Calculated properties

Q: What does r²SCAN give for SrYAu2Cu2 in P-3m1, no. 164?
A: The c-axis resistivity–mean free path product is 19.16 10⁻¹⁶ Ω m².

Task: estimate the r²SCAN result for Ag5Si in P-62m, no. 189.
Answer: c-axis resistivity–mean free path product 9.528 10⁻¹⁶ Ω m²

Task: estimate the GGA-PBEsol result for TiZnIn2 in P4/mmm (on the lattice of ScZnIn2).
Answer: c-axis resistivity–mean free path product 17.52 10⁻¹⁶ Ω m²

Q: What does GGA-PBEsol give for RhCu in P4mm, no. 99 (on the lattice of PtCu)?
A: The c-axis resistivity–mean free path product is 12.19 10⁻¹⁶ Ω m².

Task: estimate the GGA-PBEsol result for BaLaAg2Sb2 in P-3m1, no. 164 (remark: doubtful).
Answer: c-axis resistivity–mean free path product 114.6 10⁻¹⁶ Ω m²

Q: What does r²SCAN give for Ni2In2SnSb in P-4m2, no. 115 (on the lattice of Au2In2SnSb)?
A: The c-axis resistivity–mean free path product is 23.16 10⁻¹⁶ Ω m².

Task: estimate the r²SCAN result for Ag2Ni3In in R-3m, no. 166 (on the lattice of Mg2Ni3In).
Answer: c-axis resistivity–mean free path product 11.71 10⁻¹⁶ Ω m²

Task: estimate the r²SCAN result for SrCoSi in P4/nmm, no. 129.
Answer: c-axis resistivity–mean free path product 19.32 10⁻¹⁶ Ω m²

Task: estimate the r²SCAN result for BaSrPt2As2 in P-3m1.
Answer: c-axis resistivity–mean free path product 66.80 10⁻¹⁶ Ω m²

Q: What does r²SCAN give for NbPtGe in P63mc (on the lattice of ZrPtGe)?
A: The c-axis resistivity–mean free path product is 8.057 10⁻¹⁶ Ω m².

Q: What does GGA-PBEsol give for AuPdSn in P4/nmm, no. 129 (on the lattice of AuInSn) (remark: doubtful: a control may not isolate what it is meant to, or may not be quite as described)?
A: The c-axis resistivity–mean free path product is 12.55 10⁻¹⁶ Ω m².

Q: What does r²SCAN give for Mo2AlSb3 in P-4m2, no. 115 (on the lattice of Nb2AlSb3)?
A: The c-axis resistivity–mean free path product is 34.77 10⁻¹⁶ Ω m².

Task: estimate the r²SCAN result for MgYLu2O in P4/mmm, no. 123 (on the lattice of MgYSc2O).
Answer: c-axis resistivity–mean free path product 16.45 10⁻¹⁶ Ω m²

Task: estimate the r²SCAN result for BaAgZnAs2 in I-4m2, no. 119.
Answer: c-axis resistivity–mean free path product 20.35 10⁻¹⁶ Ω m²

Q: What does r²SCAN give for Pt4BP in P4/mmm, no. 123?
A: The c-axis resistivity–mean free path product is 7.149 10⁻¹⁶ Ω m².

Task: estimate the GGA-PBEsol result for SrMgAl4 in P6/mmm, no. 191 (on the lattice of SrMgGa4).
Answer: c-axis resistivity–mean free path product 16.09 10⁻¹⁶ Ω m²

Q: What does GGA-PBEsol give for Mo4Cu in I4/m, no. 87 (on the lattice of Mo4Ag)?
A: The c-axis resistivity–mean free path product is 7.591 10⁻¹⁶ Ω m².

Task: estimate the r²SCAN result for TaAl2 in P4/mmm.
Answer: c-axis resistivity–mean free path product 8.089 10⁻¹⁶ Ω m²

Q: What does r²SCAN give for SrCuZnGa2 in I-4m2, no. 119?
A: The c-axis resistivity–mean free path product is 12.16 10⁻¹⁶ Ω m².

Q: What does r²SCAN give for CaCu3B2 in P6/mmm, no. 191?
A: The c-axis resistivity–mean free path product is 7.750 10⁻¹⁶ Ω m².

Q: What does GGA-PBEsol give for W5Mo in P4/mmm, no. 123 (on the lattice of Nb5Mo)?
A: The c-axis resistivity–mean free path product is 9.075 10⁻¹⁶ Ω m².

Q: What does r²SCAN give for Ti4GaGe in P4/mmm, no. 123 (on the lattice of V4GaGe)?
A: The c-axis resistivity–mean free path product is 15.49 10⁻¹⁶ Ω m².

Task: estimate the r²SCAN result for PtCdAgZn in P4mm, no. 99 (on the lattice of PtAuAgZn).
Answer: c-axis resistivity–mean free path product 10.46 10⁻¹⁶ Ω m²

Task: estimate the r2SCAN+D3(BJ) result for Au2Al3 in P-3m1, no. 164.
Answer: c-axis resistivity–mean free path product 13.76 10⁻¹⁶ Ω m²

Q: What does r²SCAN give for ZrCu5 in P6/mmm, no. 191?
A: The c-axis resistivity–mean free path product is 7.024 10⁻¹⁶ Ω m².

Q: What does r²SCAN give for Au3Al in P4/mmm?
A: The c-axis resistivity–mean free path product is 8.608 10⁻¹⁶ Ω m².

Q: What does r²SCAN give for Zr2Ru3In in P4/mmm, no. 123?
A: The c-axis resistivity–mean free path product is 12.14 10⁻¹⁶ Ω m².

Q: What does GGA-PBEsol give for NbTi2C2 in R-3m, no. 166?
A: The c-axis resistivity–mean free path product is 12.18 10⁻¹⁶ Ω m².

Q: What does r²SCAN give for TiTaSi in P4/nmm, no. 129?
A: The c-axis resistivity–mean free path product is 22.35 10⁻¹⁶ Ω m².

Task: estimate the r²SCAN result for BaMgAg2Si in I-4m2, no. 119 (on the lattice of BaMgAg2Al).
Answer: c-axis resistivity–mean free path product 33.92 10⁻¹⁶ Ω m²

Q: What does r²SCAN give for Sr2CaZn3 in P4/mmm, no. 123?
A: The c-axis resistivity–mean free path product is 17.13 10⁻¹⁶ Ω m².

Task: estimate the r²SCAN result for ZrPdGa in P-6m2, no. 187 (on the lattice of NbPdGa).
Answer: c-axis resistivity–mean free path product 4.940 10⁻¹⁶ Ω m²